First-principles data

Ca₆ZrO₈ [Fm3̄m]
functional: HSE06
κ_lat (a axis, 600 K, HSE06 BTE): 3.52 W/m-K
κ_lat along the b axis at 600 K from the phonon Boltzmann equation in HSE06: 3.52 W/m-K
HSE06 κph(600 K) along the crystallographic c axis from the Peierls–Boltzmann equation: 3.52 W/m-K
Λ50 at 600 K (phonon BTE, HSE06): 21.7 nm
directionally averaged lattice thermal conductivity κL of the isotopically pure crystal at 600 K from the HSE06 phonon BTE: 3.53 W/m-K
relative weight of the four-phonon channel in the scattering of phonons that carry heat, from HSE06-based Boltzmann transport at 600 K: 9.0 %